Computed values

| crystal | symmetry | system | theory | remark | result |
|---|---|---|---|---|---|
| InAlP2 (P-4m2) with Se replacing 1.56% of the P atoms, i.e. 3.4×10²⁰ Se atoms per cm³ | - | ordered alloy, periodically repeated neutral dopants, lattice constants fixed at the undoped r2SCAN values, no SOC | r2SCAN | not checked against measurements | electron–dopant coupling strength (RMS matrix element × cell volume, Δk = 1.11 Å⁻¹, 0.14 eV from the CB edge) 95 eV Å³ |
| interstitial H near the interface of HfO2 on Si(001) | - | 0.1 Å into the amorphous HfO2 from interface 2, the lower (001) face of Si against HfO2, bonded to 1 O at charge +1, bonded to 1 H at charge -1 | r2SCAN | one site in one model; one charge is only metastable; its rebonding leaves an atom further out short of a bond; its depth differs with its charge; the same calculation in HSE06 missed its lab check | +1/0 CTL with respect to the VBM of Si 1.03 eV |
| 2H-AlN | - | scandium-vacancy pair (ScAl–VN), charge +3, atom: N with 3 Al at 1.88 to 1.89 Å and 1 Sc at 2.00 Å, 2.0 Å from the defect | r2SCAN | - | ground-state q_Bader(N) -2.19 e; N Bader charge variation ΔQ with respect to the perfect lattice 0.21 e |
| wurtzite GaN | - | calcium-silicon pair (CaGa–SiGa), charge +1, spin 1/2, about C1 symmetry, nucleus: Ga with 4 N at 1.94 to 1.95 Å, 3.38 Å from the atom with the most spin | HSE06 | the isotropic part lacks core polarization | ⁶⁹Ga A-tensor eigenvalue of least magnitude -10.4 MHz; ⁶⁹Ga A-tensor eigenvalue of intermediate magnitude -11.8 MHz; ⁶⁹Ga principal hyperfine coupling constant (largest in magnitude) -12.3 MHz |
| amorphous In-Zn mixed oxide with a molar In-to-Zn ratio of 1:5 | - | Zn atom (bonded to 4 O at 1.94 to 2.04 Å) (the lower in coupling of 2 such), melt-quench model no. 3, without defects | HSE06 on r²SCAN geometries | such values missed their lab check; a learned potential made the glass | zinc-67 quadrupolar coupling C_Q 10.8 MHz |
| gas-phase ligand exchange Co(tmeda)Cl2 + Zn(C2H5)2 → Co(tmeda)(C2H5)Cl + Zn(C2H5)Cl | - | tmeda: tetramethylethylenediamine | ωB97M-V//ωB97X-D3(BJ) | not checked against measurements | enthalpy change of the reaction at 298 K 38.7 kJ/mol; ΔrG(100 °C, 1 bar) 39.2 kJ/mol; ΔrG(200 °C, 1 bar) 39.3 kJ/mol; ΔrG(300 °C, 1 bar) 39.4 kJ/mol; ΔrG(400 °C, 1 bar) 39.4 kJ/mol |
| amorphous In-Ga mixed oxide with a molar In-to-Ga ratio of 2:1 | - | interstitial H (charge 0; as H on metal; nearest metals In at 2.1 Å, Ga at 2.7 Å, In at 2.8 Å, In at 3.2 Å and Ga at 3.2 Å) | HSE06 | not checked against measurements; a learned potential made the glass; the structure isn't a minimum in HSE06 | −U/2 with U = E(q+1) + E(q−1) − 2E(q), positive if this form is never stable, counting only the hydride at -1 2.71 eV |
| amorphous InGaZnO4 quenched at 3 K/ps | - | Zn atom (bonded to 4 O; 3.51 Å from the defect) at an O vacancy with one H 3.6 Å away (charge -1; as H on metal; the missing O was bonded to 2 In and 1 Zn; the metals nearest to the vacant site are Zn at 1.4 Å, Ga at 1.5 Å, In at 2.4 Å, Zn at 2.9 Å and Zn at 3.5 Å) | r2SCAN | not checked against measurements; a learned potential made the glass; metals trap two of the electrons, and in HSE06 such forms are almost never as stable as charge +1; without the cell's charged background, about 0.2 eV higher per unit of positive charge; with the core hole its sign may differ | initial-state ΔBE(Zn 1s) vs. the Zn mean in the defect-free film 0.01 eV; initial-state ΔBE(Zn 1s) vs. the same atom without the defect -0.54 eV |
| Zr(CH3)I3_ads + H_ads → ZrI3_ads + CH4_ads on the Al-terminated D023-ZrAl3(110) surface | - | - | optB88-vdW//rev-vdW-DF2 | the same calculation in rev-vdW-DF2 missed its lab check | ΔE‡ from the separately adsorbed reactants 0.91 eV |
| uncovered (111) face of aluminum | - | band of the symmetric Al-Si stretch of Si bonded to three Al and two C (mixed with the motion of the slab's own bonds; one mode per cell) at the reacting site after the step SiMe3* → SiMe2* + Me* (earlier: SiMe3(NMe2) dissociates at its bond to NMe2), cell area 1.1 nm² | rev-vdW-DF2 | the product may have lower forms | bond length averaged over the stretching bonds 2.678 angstrom |
| amorphous In-Ga-Zn-O (In:Ga:Zn = 3:2:1) | - | In atom (bonded to 6 O; 3.74 Å from the defect) at interstitial H (charge +1; as a hydroxyl; nearest metals Ga at 2.4 Å, Zn at 2.4 Å, Zn at 2.6 Å, In at 2.6 Å and In at 2.7 Å) | r2SCAN | not checked against measurements; a learned potential made the glass; without the cell's charged background, about 0.2 eV higher per unit of positive charge; with the core hole its sign may differ | initial-state ΔBE(In 1s) vs. the In mean in the defect-free film -0.22 eV; initial-state ΔBE(In 1s) vs. the same atom without the defect 0.08 eV |
| the reactant complex of the gas-phase protolysis Ti(CH3O)3Br + CH3OH → Ti(CH3O)4 + HBr | - | singlet | PBE0-D3(BJ)//ωB97X-D3(BJ) | not checked against measurements | relative enthalpy at 298 K (vs. separated reactants) -39.6 kJ/mol |
| a Si vacancy near the interface of Al2O3 on Si(001) | - | 8.6 Å into the Si from interface 2, the lower (001) face of Si against Al2O3, at a site bonded to 4 Si | r2SCAN | one site in one model; shallow levels aren't counted; a broken-symmetry spin state | equilibrium trap charge state with EF at Ev of Si 1 e; stable charge q with the Fermi energy at the bottom of the Si conduction band -1 e |
| rearranged form of bare monoclinic ZrO2(001), after replacing 11.2 O per nm² by S | - | reaction O(surface) + H2S(g) → S(surface) + H2O(g), 1.07 nm² cell | rev-vdW-DF2//r²SCAN+rVV10 | not checked against measurements; a rebuilt layer, which a real surface needn't reach | mean ΔE_rxn from zero up to this coverage 0.30 eV; mean ΔE_rxn from 8.4 nm⁻² up to this coverage 0.53 eV |
| Zn2SnO4 (P4122) containing 7.7×10²⁰ cm⁻³ substitutional Sb on Sn sites (6.25% site fraction) | - | periodic charge-neutral doping, pristine r2SCAN lattice constants, SOC not included | r2SCAN | the same calculation in HSE06 missed its lab check | calculated electron-induced band gap change in the pristine host (jellium model, equal carrier density) -0.010 eV; absorption-edge blueshift for the pristine host with as many added electrons and a uniform compensating background 0.955 eV; optical effective mass m*_opt of the dopant-free host with as many extra electrons and a uniform neutralizing background 0.398 m_e; unscreened Drude plasma energy with the dopants replaced by jellium at the same free-electron density 1.63 eV |
| beta-Ga2O3 | C2/m | Be on Ga's site next to In on Ga's site, charge 0, spin 1/2, on the Ga site with 4 O at a mean 1.84 Å and the Ga site with 6 O at a mean 2.00 Å, about C1 symmetry, nucleus: In with 6 O at 2.06 to 2.22 Å, part of the defect, 2.22 Å from the atom with the most spin | DD-PBE0 on HSE06 geometries | - | indium-115 quadrupole coupling constant eQV_zz/h 197 MHz; N↑ − N↓ in the atom's Voronoi cell -0.004 electrons |
| hydroxylated rutile SnO2(110) with 4.7 terminal OH and 4.7 bridging OH per nm² | - | reaction O-H* + TiCl4 → O-TiCl3* + HCl (first ligand exchange), 1.29 nm² surface cell | r²SCAN+rVV10 | sensitive to the slab's thickness; the saddle may be that of another motion | ΔZPE of the activation barrier (from an intermediate) -0.11 eV; ZPE correction to the transition state energy, referenced to the separated reactants -0.09 eV |
| otherwise bare AlAs(110) | - | reaction AsH3(g) + CH3* → AsH2* + CH4(g) (exchange with a surface group; the molecule's H atom bonds to the surface group's C atom, and the rest of the molecule stays on the surface) at a surface Al atom, H adsorbed on a neighbouring As atom, 1.36 nm² slab cell | r²SCAN+rVV10 | not checked against measurements | reaction energy from separated reactants to separated products -0.76 eV; reaction energy ΔE, separated reactants → adsorbed products (before desorption) -1.02 eV |
| individual Hf atom on a free-standing 1H-MoTe2 membrane with a single-atom Mo vacancy | - | - | RPBE on r²SCAN+rVV10 geometries | the same calculation in r2SCAN+rVV10 missed its lab check | E_bind at the most favourable binding site, free-atom reference, positive when bound 10.07 eV; relative energy of the deepest site (zero: adatom on pristine sheet) -8.77 eV |
| interstitial H near the a-HfO2/a-Al2O3 interface | - | on the a-HfO2 side, 2.7 Å from interface 1, bonds: 1 O at charge +1, 2 Hf at charge -1, Fermi level at the valence band maximum of a-HfO2, chemical potential from H2 molecules | r2SCAN | one site in one model; the H stays a proton, with its electrons on the stack's own atoms; not checked against measurements | formation energy, charge state 0 1.76 eV |
| amorphous In-Ga-Zn-O (In:Ga:Zn = 2:1:3) | - | In atom (bonded to 6 O; 3.81 Å from the defect) at interstitial H (charge -1; as H on metal; nearest metals In at 1.8 Å, Zn at 2.4 Å, Zn at 2.5 Å, In at 2.8 Å and Zn at 3.0 Å) | LAK on r²SCAN geometries | such values missed their lab check, which had only other elements; a learned potential made the glass; usually not the lowest form at this charge | C_Q (e²qQ/h) of ¹¹⁵In -156 MHz |
| α-cristobalite SiO2(101) with a single-silanol density of 4.9 nm⁻² | - | band of the Si-O stretch of OH bonded to Hf and Si (one mode per cell) at the reacting site after the step O-HfCl3* + NH3 → O-HfCl2(NH2)* + HCl (earlier: HfCl4 binds at O-H and loses Cl as HCl), cell area 1.6 nm² | PBEsol | not checked against measurements; another conformer than in r2SCAN+rVV10; the product may have lower forms; rough, from few k-points | in-plane IR intensity per cell (x + y) 190 km/mol |
| individual Cl atom on the (111) surface of Rh | - | - | transition-state theory on RPBE with PBEsol's prefactor | the same calculation in r2SCAN+rVV10 missed its lab check on barriers; only a scale, as the barrier is under 3 kT | jump rate per path along the easiest diffusion direction at 250 °C 2.6e+11 s⁻¹; jump rate per path along the easiest diffusion direction at 400 °C 4.6e+11 s⁻¹ |
| initially bare α-Al2O3(0001), after replacing 2.9 O per nm² by S | - | 1.37 nm² surface cell | r²SCAN+rVV10 | a rebuilt layer, which a real surface needn't reach; from a provisional projection | S-Al ICOHP (avg.), added S attached to 2 Al -6.70 eV; ICOBI bond index of the S–Al bonds, averaged over added S with Al coordination number 2 0.96 |